First-principles data

Compound	Space group	System	Functional	Remark	Result
pentatungsten trisilicide	I4/mcm	W5Si3-type phase, stretched in the [001] direction under uniaxial stress conditions	RPBE	-	true tensile stress at 1% strain 2.99 GPa; true tensile stress at 2.5% strain 6.66 GPa; true tensile stress at 5% strain 11.7 GPa
W in fcc Ir (at the Σ3 (112)[1-10] STGB)	-	GB solute coverage = 1.38 atoms nm⁻²	RPBE	the same calculation in r2SCAN missed its lab check; the solute's site lies off the boundary plane	solute segregation energy from its most stable site in bulk Ir to the most favourable segregation site (negative for exothermic segregation) 0.09 eV
GaN with dual cation substitution by Zn (12.5%) and W (4.17%) in the layered-hexagonal (h-BN-type) phase, layers held planar	-	stress-free, Ga40Zn6W2N48 SQS supercell, one configuration	r²SCAN+rVV10	-	volume per cation 22.52 Å3; axial ratio 1.426
monoclinic HfO2	P21/c	Al on Hf's site next to W on Hf's site, charge 0, spin 1/2, about C1 symmetry, nucleus: Hf with 7 O at 2.03 to 2.31 Å, 3.49 Å from the atom with the most spin	DD-PBE0 on HSE06 geometries	-	net unpaired spin inside the atomic Voronoi polyhedron 0.003 electrons
IGZO	P2/m	Rh(Ga) center, Ga and Zn ordered in rows, charge -1, spin 1/2, about Cs symmetry, nucleus: Rh with 5 O at 2.07 to 2.25 Å, part of the defect and with the most spin	DFT-HSE06	transition-metal guests' couplings missed their lab check; the orbital term is left out, and may be large	A_iso(¹⁰³Rh) 6.95 MHz; anisotropic ¹⁰³Rh hyperfine constant b (A∥ = a + 2b) -22.0 MHz
amorphous ternary oxide containing indium and gallium in a mole ratio of 1 to 2	-	In atom (bonded to 5 O; 2.50 Å from the defect) at interstitial H (charge -1; as H on metal; nearest metals Ga at 1.6 Å, In at 2.5 Å, Ga at 2.7 Å, Ga at 2.8 Å and In at 3.5 Å)	DFT-r2SCAN	such values missed their lab check, which had only other elements; a learned potential made the glass; usually not the lowest form at this charge; includes a lasting rearrangement of the glass	C_Q (e²qQ/h) of ¹¹⁵In 263 MHz; electric field gradient asymmetry parameter 0.36
stibnite (antimony trisulfide)	-	Rh(Sb) center, at the 4c position, 5 × S at ⟨d⟩ = 2.70 Å	r²SCAN+rVV10	this charge state isn't settled	nearest-neighbour Rh–S distance, charge state +2 2.24 angstrom; Rh displacement from the ideal lattice site, charge state +2 0.45 angstrom; nearest-neighbour Rh–S distance, charge state +1 2.25 angstrom; Rh displacement from the ideal lattice site, charge state +1 0.36 angstrom; nearest-neighbour Rh–S distance, charge state 0 2.25 angstrom; Rh displacement from the ideal lattice site, charge state 0 0.33 angstrom
fully dehydroxylated α-quartz SiO2(0001) (siloxane-terminated)	-	band of the rock of CH3 bonded to N (mixed with the antisymmetric deformation of CH3 bonded to N; the highest in wavenumber of 4 such; one mode per cell) at the reacting site after the step SiMe3(NMe2) → SiMe3* + NMe2*, A_cell = 1.4 nm²	DFT-PBEsol	such values missed their lab check in r2SCAN+rVV10; the product may have lower forms	band position (harmonic approximation) 1264 cm⁻¹
CoCl2(10-14) with one added CoCl2 unit	-	ligand transfer Cl* + H(Me2amd) → Me2amd* + HCl (Me2amd = N,N'-dimethylacetamidinate), which hands Me2amd to the added Co atom (originally bonded to 4 Cl), 1.49 nm² cell	transition-state theory on RPBE//r²SCAN+rVV10	r2SCAN+rVV10 missed its lab check on barriers	common logarithm of the elementary-step rate constant in s⁻¹ at 150 °C, referenced to the adsorbed state -2.1; common logarithm of the elementary-step rate constant in s⁻¹ at 250 °C, referenced to the adsorbed state 1.0; common logarithm of the elementary-step rate constant in s⁻¹ at 350 °C, referenced to the adsorbed state 3.2
amorphous ternary oxide containing gallium and zinc in a mole ratio of 1 to 1	-	O atom (bonded to 1 Ga and 2 Zn; 2.74 Å from the defect) at interstitial H (charge +1; as a hydroxyl; nearest metals Ga at 2.4 Å, Zn at 2.5 Å, Ga at 2.6 Å, Zn at 3.1 Å and Zn at 3.1 Å)	HSE06 on r²SCAN geometries	such values missed their lab check; a learned potential made the glass; includes a lasting rearrangement of the glass	nuclear quadrupole coupling constant C_Q of ¹⁷O 4.74 MHz
elementary reaction SiH3CH3* → SiH2CH3* + H* on the Si-terminated (111) surface of C54-phase TiSi2 at a preadsorbed I coverage of 5.9 nm⁻²	-	lateral cell area: 1.36 nm²	RPBE//rev-vdW-DF2	the layer has a lower arrangement that the search missed; the layer rearranges into a higher form than its reference, and a lower one may exist	transition-state energy referenced to the vapor-phase reactant 1.51 eV
Ge(111) with a single hydrogen atom chemisorbed on each first-layer germanium atom	-	etch step (*Ge)Si(OH)3 + H2O(g) → *GeH + Si(OH)4(g) (H2O breaking the last Si-Ge back bond), 1.25 nm² slab model	rev-vdW-DF2//r²SCAN+rVV10	not checked against measurements	binding energy of the reactant to the surface (negative if bound) -0.47 eV; ΣE(isolated products) − ΣE(isolated reactants) -0.56 eV; relative energy of the adsorbed product state (separated reactants = 0) -0.74 eV; energy required to desorb the volatile reaction product 0.18 eV
product complex for the gas-phase protonolysis reaction Hf(CH3O)4 + PH3 → Hf(CH3O)3(PH2) + CH3OH	-	multiplicity: singlet	ωB97X-D3(BJ)	-	ΔS(298 K, 1 bar) relative to separated reactants -135.1 J/(mol K); sum of Hirshfeld atomic charges Σq over the fragment from reactant 1 0.07 e
an N vacancy near the interface of Si3N4 on GaN(1-100)	-	1.6 Å into the GaN from interface 2, at a site bonded to 4 Ga	HISS	one site in one model; a charge may be bound only by the small cell; the same calculation in HSE06 missed its lab check	spacing of the (q/q−1) and (q+1/q) charge transition levels, U_eff = ε(q/q−1) − ε(q+1/q), at q = -2 -0.27 eV
bare W(110)	-	one impact of a neutral 50 eV Ar atom, incident along the normal, aimed at a point 0.1 Å from the middle of the widest gap between the top atoms, on a line that passes 1.57 Å from W at the top and 1.73 Å from W at the top, slab at 0 K, depths below the host's highest atom, negative above it	r²SCAN molecular dynamics	one trajectory, not a mean	potential energy change ΔV at 0.8 fs along the trajectory -0.02 eV; potential energy change ΔV at 5 fs along the trajectory 0.05 eV; potential energy change ΔV at 9.2 fs along the trajectory 0.49 eV; potential energy change ΔV at 13.4 fs along the trajectory 1.89 eV; potential energy change ΔV at 17.8 fs along the trajectory 5.69 eV; potential energy change ΔV at 22.4 fs along the trajectory 16.73 eV
zinc-blende gallium arsenide	-	O(As)-Si(Ga) pair, charge -1, spin 1/2, about Cs symmetry, nucleus: Si with 1 O at 1.60 Å and 3 As at 2.37 to 2.50 Å, part of the defect, 3.8 Å from the atom with the most spin	DFT-HSE06	this charge is never the stable one	net unpaired spin inside the atomic Voronoi polyhedron 0.002 electrons
hydroxylated anatase TiO2(001) with 4.7 terminal OH/nm²	-	reaction O-H* + Sn(NMe2)4 → O-Sn(NMe2)3* + HNMe2 (first ligand exchange), lateral cell area of 1.28 nm²	r²SCAN+rVV10	this method missed its lab check on barriers; a barrierless path may exist; a higher saddle may lie on the way; other bonds change too; the saddle covers only a later part of the step	effective energy barrier including the desorption step (largest climb from any state to any later state) 0.52 eV
titanium monosilicide	Pnma	Br bound to the Si vacancy, bromine with 5 Ti and 2 Si in its coordination shell	DFT-r2SCAN	not checked against measurements; the lowest interstitial has a host atom off its site, which may take a high barrier to reach; in the undisturbed crystal it would dissolve less, bind to vacancies more strongly and perhaps move faster; the small cell strains the interstitial, raising its energy	ZPE-uncorrected E_bind(Br_i–vacancy) with attraction taken as positive 6.44 eV; E_bind(Br_i–vacancy) incl. ZPE (attraction positive) 6.44 eV
O vacancy with added 2 H near the interface of SiO2 on the polar faces of 4H-SiC	-	3.1 Å into the a-SiO2 from interface 1, (0001) Si face of 4H-SiC in contact with SiO2	TASK	one site in one model; one charge is only metastable; its depth differs with its charge; the same calculation in HSE06 missed its lab check	thermodynamic charge-state transition energy (+2/0) measured from the valence band top of 4H-SiC -0.08 eV
amorphous ternary oxide containing gallium and zinc in a mole ratio of 5 to 1	-	Ga atom (neighbours O at 1.85, 1.85, 1.86 and 1.87 Å; nearest metal Ga at 3.06 Å; 4.67 Å from the defect) at an O vacancy with one H 2.3 Å away (charge 0; as H on metal; the missing O was bonded to 3 Ga; the metals nearest to the vacant site are Ga at 1.8 Å, Ga at 2.0 Å, Ga at 2.2 Å, Ga at 3.1 Å and Zn at 3.4 Å)	HSE06 on r²SCAN geometries	not checked against measurements; a learned potential made the glass; this method's Ga and In couplings were 30 to 70% too small in two measured radicals; the isotropic part lacks core polarization; this form is never the stable one in HSE06	isotropic hyperfine parameter for ⁶⁹Ga 49.3 MHz; gallium-69 principal hyperfine value of least magnitude 46.9 MHz; ⁶⁹Ga hyperfine tensor eigenvalue of second-largest magnitude 47.4 MHz; ⁶⁹Ga hyperfine tensor eigenvalue of greatest magnitude 53.5 MHz
pre-reaction complex of the gas-phase protolysis Mo(OH)Cl4 + H2O → Mo(OH)2Cl3 + HCl	-	in the doublet electronic state	r²SCAN-D4//ωB97X-D3(BJ)	not checked against measurements	enthalpy at 298 K with respect to the infinitely separated reactants -54.0 kJ mol⁻¹
bare TiN(100)	-	C atom (in C10H24N3W; bonded to N and 3 C; one of 2 alike) of the adsorbed product of the step W(NtBu)2(NMe2)2 → W(NtBu)2(NMe2)* + NMe2*, coverage 0.86 per nm²	r²SCAN on r²SCAN+rVV10 geometries	the product may have lower forms; the hole is probably overscreened in this small cell; a charge-transfer final state, so the main line may lie higher	atoms-in-molecules (AIM) charge on C with the core vacancy present and its charge counted -0.64 e; change in adsorbate Bader electron population from the ground state to the core-hole state (overestimates electron transfer) 0.73
the aqueous conversion of [CuBr2(H2O)3] (square pyramidal, doublet) to [CuBr2(H2O)2] (square planar, doublet)	-	balanced by liquid water	r²SCAN-D4/SMD//B3LYP-D4 with no outer waters	not checked against measurements	standard free energy change ΔG° at 25 °C -0.1 kJ mol⁻¹
diamond cubic silicon	-	S(Si)-Te(Si) pair, total magnetic moment 1 μB for q = +1 and 0 μB for q = 0	DFT-r2SCAN	depends on the cell's size	configuration-coordinate difference ΔQ between the q = +1 and q = 0 equilibrium geometries 0.45 amu^½ Å; maximum atomic displacement between charge states +1 and 0 0.03 angstrom